Compound	Symmetry	Method	Result
LiCaPuO₅	C2/c, no. 15	r²SCAN+U	nearest-neighbour bond length d(Pu–O) 1.89 Å; nearest-neighbour bond length d(Li–O) 1.92 Å; nearest-neighbour bond length d(Ca–O) 2.27 Å
MgRh₆Zn	C2/m, no. 12	r2SCAN	shortest Rh–Rh bond length 2.67 Å; nearest-neighbour bond length d(Rh–Zn) 2.67 Å; nearest-neighbour bond length d(Mg–Rh) 2.70 Å
Ti₆PtTe₂	P-62m, no. 189	r2SCAN	nearest-neighbour bond length d(Ti–Pt) 2.54 Å; nearest-neighbour bond length d(Ti–Te) 2.77 Å
Sr₂Mg(BO₃)₂	C2/m, no. 12	r2SCAN	nearest-neighbour bond length d(B–O) 1.37 Å; nearest-neighbour bond length d(Mg–O) 2.07 Å; nearest-neighbour bond length d(Sr–O) 2.58 Å